The reaction [C2H3O2]* + WF6 → F* + [C2H3O2]WF5* at a full inhibitor layer of acetic acid (bound by AcOH + OH* → C2H3O2* + H2O; 5.4 per nm²), less one molecule per cell, on amorphous Al2O3 surface bearing 7.2 OH groups per nm² (1.11 nm² of surface per supercell) was studied in HSE06-D3(BJ)//r2SCAN+rVV10 (remark: not checked against measurements; one patch of a glass that a learned potential made; the reference layer relaxed to a lower form; the slab has a lower form), where its E_TS − E(separated reactants) equals 0.22 eV, its barrier height measured from the adsorbed state equals 0.80 eV and its E(adsorbed products) − E(separated reactants) equals -0.03 eV.